At the r²SCAN level, an O atom (bonded to 1 In, 1 Ga and 2 Zn; 2.77 Å from the defect) at an O vacancy holding one H (charge +1; as H on metal; the missing O was bonded to 1 In, 1 Ga and 2 Zn; nearest metals Ga at 1.9 Å, In at 2.3 Å, Zn at 2.6 Å, Zn at 3.1 Å and In at 3.6 Å) in amorphous-phase InGaZnO₄ (remark: such values missed their lab check; a learned potential made the glass; includes a lasting rearrangement of the glass) shows a ¹⁷O NMR quadrupolar coupling parameter C_Q of -2.61 MHz and an electric field gradient asymmetry parameter of 0.80.